Crystal & Space group & System & Theory & Remark & Result \\
\hline
tetragonal Zn2MgSe3 & P-4m2, #115 & - & G0W0+BSE & - & refractive index at 589 nm with excitons 2.634 \\
Cd2PdCuP2 & P-6m2 & - & MACE-MPA-0 (machine-learned potential) & without LO-TO splitting & highest zone-center phonon frequency 263 cm-1 \\
tetragonal CsC2 & I4/mmm, #139 & - & DFT-r2SCAN & - & volume 29.7 Å³/atom \\
cubic PdFe4Hf & F-43m, #216 & - & DFT-PBEsol & - & bulk modulus 196 GPa \\
trigonal VInCaF6 & P312, #149 & - & HSEsol & - & hole mass (harmonic mean over directions) 2.002 m_e; shear modulus (Hill average) 9.94 GPa; Young's modulus (Hill average) 27.08 GPa; elastic constant C11 67.01 GPa; elastic constant C12 45.94 GPa; elastic constant C13 21.41 GPa \\
triclinic Al2BaSiSe6 & P1, #1 & -1.2% (010) biaxial strain & DFT-PBEsol & without LO-TO splitting & highest zone-center phonon frequency 434 cm-1 \\
trigonal VTi2C2Si & P3m1, #156 & - & PET-MAD-S 1.6 (machine-learned potential) & - & lowest optical phonon at the zone centre (negative if imaginary) 93.45 cm⁻¹ \\
tetragonal ZnPd2Ir & I4/mmm, #139 & - & DFT-PBEsol & - & bulk modulus 221 GPa \\
rhombohedral Ge2RuNbO6 & R3, #146 & - & DFT-PBEsol & doubtful: it includes the strain energy of another functional's geometry & formation energy -1.61 eV/atom \\
hexagonal MoHfN2 & P-6, #174 & - & DFT-PBEsol & - & bulk modulus 289 GPa \\
trigonal AlIn2P2As & P3m1, #156 & biaxially strained by +1% in the (0001) plane, cell otherwise fixed & r²SCAN+D3(BJ) & - & computed band gap 1.34 eV \\
trigonal TiCu2P2 & P-3m1, #164 & at the lattice parameters of Cu2HfP2 & TPSS & - & density of states within about 0.2 eV of the Fermi level 0.233 states/eV per atom \\